Simulation summary

At the HSE06 on r2SCAN geometries level, an O atom (bonded to 3 Ga; 2.96 Å from the defect) at interstitial H (charge +1; as a hydroxyl; nearest metals Ga at 2.4 Å, Ga at 2.5 Å, Zn at 2.7 Å, Ga at 3.0 Å and Ga at 3.1 Å) in amorphous InGaZnO4 (a-InGaZnO4) (remark: such values missed their lab check; a learned potential made the glass) shows an oxygen-17 quadrupolar coupling C_Q of 4.86 MHz.